1. W2Ni3Si Laves phase (10-10) surface, d_slab = 12.3 Å: r2SCAN meta-GGA DOS within ~0.2 eV of EF 1.055 states/eV per atom
2. niobium indium carbide MAX phase, neutral In vacancy defect, 32-atom simulation cell, with respect to the elemental phases: r2SCAN meta-GGA (remark: doubtful: it includes the strain energy of another functional's geometry) formation enthalpy 2.23 eV
3. HfTa3WC5 in Cm, neutral C vacancy (site 4 of 5), 30-atom cell: LAK DOS within ~0.4 eV of EF 0.290 states/eV per atom
4. In6Te3Se2S in Cm, no. 8, two-dimensional (2D) nanosheet, number of layers: 1: DFT-LDA (remark: doubtful) VBM depth below vacuum 5.42 eV